A neutral Se vacancy in Ca2Mn2O2SSe (space group P1) (32-atom cell) was studied in PBEsol+DMFT, where its maximum dynamically screened moment of a d shell in the paramagnetic state equals 4.823 μ_B and its maximum instantaneous local moment of a d shell equals 4.842 μ_B.
Within PBEsol+DMFT, Ir2NiGa (space group Fm-3m, no. 225) is found to have a maximum dynamically screened moment of a d shell in the paramagnetic state of 0.364 μ_B and a maximum instantaneous local moment of a d shell of 1.077 μ_B.
Ni2ZnAl2 (space group P-3m1) was studied in PBEsol+DMFT, where its maximum dynamically screened moment of a d shell in the paramagnetic state equals 0.026 μ_B, its maximum instantaneous local moment of a d shell equals 0.931 μ_B and its quasiparticle mass enhancement factor m*/m_b equals 1.125.
Ge substituting for Al in Fe2CoAl (space group F-43m) (1 in 8) was studied in PBEsol+DMFT, where its maximum dynamically screened moment of a d shell in the paramagnetic state equals 2.364 μ_B and its maximum instantaneous local moment of a d shell equals 2.636 μ_B.
PtPd4Se8 (space group R-3m, no. 166) was studied in PBEsol+DMFT, where its maximum dynamically screened moment of a d shell in the paramagnetic state equals 0.074 μ_B and its maximum instantaneous local moment of a d shell equals 0.982 μ_B.
Within PBEsol+DMFT, Cu2Fe2Co2SnGe3 (space group Pmm2, no. 25) is found to have a maximum dynamically screened moment of a d shell in the paramagnetic state of 0.687 μ_B, a maximum instantaneous local moment of a d shell of 1.833 μ_B and a quasiparticle mass enhancement factor m*/m_b of 1.663.
Within PBEsol+DMFT, MgCdCuZn3O6 (space group P3, no. 143) is found to have a maximum dynamically screened moment of a d shell in the paramagnetic state of 0.945 μ_B and a maximum instantaneous local moment of a d shell of 0.976 μ_B.
Within PBEsol+DMFT, V_Se^× (site 3 of 4) in Nb2WReSe8 (space group Pmm2, no. 25) (periodic cell with 24 atoms) is found to have a maximum dynamically screened moment of a d shell in the paramagnetic state of 0.243 μ_B and a maximum instantaneous local moment of a d shell of 1.714 μ_B.
a RbLiRhF6(11-20) slab (space group P312, no. 149) (slab thickness = 10.5 Å) was studied in PBEsol+DMFT, where its maximum dynamically screened moment of a d shell in the paramagnetic state equals 0.901 μ_B and its maximum instantaneous local moment of a d shell equals 1.345 μ_B.
Within PBEsol+DMFT, B2 RuAl is found to have a maximum dynamically screened moment of a d shell in the paramagnetic state of 0.132 μ_B, a maximum instantaneous local moment of a d shell of 1.411 μ_B and a quasiparticle mass enhancement factor m*/m_b of 1.209.
Within PBEsol+DMFT, a TiTaIr2(110) slab (space group P4/mmm, no. 123) (slab thickness = 4.1 Å) is found to have a maximum dynamically screened moment of a d shell in the paramagnetic state of 0.081 μ_B, a maximum instantaneous local moment of a d shell of 1.552 μ_B and a quasiparticle mass enhancement factor m*/m_b of 1.042.
a Fe6Co2N(101) slab (space group I4/mmm, no. 139) (slab thickness = 8.2 Å) was studied in PBEsol+DMFT, where its maximum dynamically screened moment of a d shell in the paramagnetic state equals 2.506 μ_B and its maximum instantaneous local moment of a d shell equals 2.752 μ_B.